crystal & symmetry & system & functional & result \\
\hline
AgCd2AlS4 & Pmn21 & - & r2SCAN+rVV10 & formation enthalpy -0.84 eV per atom \\
Sb4 Te3 & R$\bar{3}$m & - & r2SCAN+rVV10, at 300 K with vibrations & phonon-corrected volume V at 300 K from the r2SCAN meta-GGA 32.63 Å^3/atom \\
CeOs2Si2 & I4/mmm & - & DFT (PBEsol) & incompressibility 181 GPa \\
C4 Nb4 Ta1 (201) & C2/m & - & r2SCAN+rVV10 & WF 3.57 eV \\
Ga4 Ge1 Sb2 Te1 & I$\bar{4}$2m & temperature: 600, bands: hse06, carriers: electrons, doping: 19 & strained cells' stresses (r2SCAN+rVV10) & P-wave modulus (AMSET input) 101 GPa \\
Ga4 Ti2 Zr1 (112) & I4/mmm & - & r2SCAN meta-GGA & surface energy per unit area 1.64 J m⁻² \\
Rh1 Sc1 Si1 & Pnma & ISPIN = 1 & r2SCAN meta-GGA & volume 15.9 Å^3/atom \\
YTOS & I4/mmm & - & r2SCAN with independent particles and HSE06's gap, at long wavelengths & long-wavelength birefringence in the independent-particle approximation 0.041; static refractive index in the independent-particle approximation 2.38 \\